DFT-r2SCAN run on Mo3Pt2Cu3 in P-4m2, substitutional gallium on the platinum site (GaPt) (next to 8 Cu and 4 Mo), 1-in-8 replacement finished: lattice constant a = 3.911 angstrom, c = 7.365 angstrom, average distance from the dopant site to its 12 nearest neighbors = 2.697 angstrom, lattice volume change on a per-atom basis = 0.002 %
DFT-r2SCAN run on chalcopyrite CuGaS2, substitutional gold on the gallium site (AuGa), 12.5% Au substitution finished: lattice constant a = 5.313 angstrom, c = 10.63 angstrom, average distance from the dopant site to its 4 nearest neighbors = 2.432 angstrom, lattice volume change on a per-atom basis = 0.932 %